{"compound": "Sn2As2Te5", "space_group": "P-3m1", "system": "-1% biaxial strain in the (0001) plane", "method": "r2SCANh", "remark": "doubtful", "calculated minimum vertical band gap [eV]": 0.467}
{"compound": "TiK2Br4I2", "space_group": "C2/m, No. 12", "system": "under 1.5 GPa pressure", "method": "HSE06", "calculated minimum vertical band gap [eV]": 2.271, "median ħω of optical transitions [eV]": 6.961}
{"compound": "Al2Ga3P2Sb3", "space_group": "I-4m2, No. 119", "method": "B1WC", "calculated minimum vertical band gap [eV]": 1.004}
{"compound": "strontium zirconium oxide", "space_group": "R-3, No. 148", "method": "HSE06", "calculated minimum vertical band gap [eV]": 6.431, "Hill shear modulus [GPa]": 53.41, "Young's modulus (Voigt–Reuss–Hill average) [GPa]": 140.3, "elastic tensor component C11 [GPa]": 240.5, "elastic tensor component C12 [GPa]": 122.5, "elastic tensor component C13 [GPa]": 70.54, "measured": "SrZrO3 (perovskite, Pnma): Young's modulus = 170 GPa"}
{"compound": "n-decane (C10H22)", "system": "under 1.5 GPa pressure", "method": "CAM-B3LYP", "calculated minimum vertical band gap [eV]": 11.59}
{"compound": "Be3ZnS3Te", "space_group": "Pm", "method": "PBE0", "calculated minimum vertical band gap [eV]": 3.244, "median ħω of optical transitions [eV]": 7.968}
{"compound": "GaIn3AlN5", "space_group": "R3m", "system": "on the lattice of ScIn3AlN5", "method": "HISS", "calculated minimum vertical band gap [eV]": 1.813}
{"compound": "beryllium monosulfide", "space_group": "P-3m1, No. 164", "method": "M06-SX", "calculated minimum vertical band gap [eV]": 6.163, "hole effective mass m_h* harmonically averaged over directions [mₑ]": 0.795}